In2Al2PAs3 [P-4m2], +2% biaxial strain in the (110) plane, other dimensions held / PBEsol+D4 / strain-induced change in total energy: 8.942 meV/atom / average in-plane stress (σ_xx + σ_yy)/2 (tensile > 0): 2.826 GPa
monoclinic K₄H₂ClBr [P2/m], at p = 2 GPa / GW (G₀W₀@r2SCAN) / theoretical direct gap E_g,dir: 6.848 eV
Ga4AlAs5 [Imm2] / GFN1-xTB (tight binding) / elastic-constant Debye temperature T_D: 283.6 K
rhombohedral GeBiTe₃ [R3̄], uniaxial ε_[11̄00] = +4.5%, ε_⊥ = 0 / r2SCAN+D3(BJ) (remark: without LO-TO splitting) / highest-frequency Γ mode without LO–TO splitting: 288 cm⁻¹